[PBEsol] LiPt2Al4 (space group R-3m), wavelength: 800, thickness: 10: contrast of the reflectance between polarisations at 800 nm = 2 points
[r²SCAN] Hf7Ge2N10 (space group P-3m1): contrast of the reflectance between polarisations at 800 nm = 3 points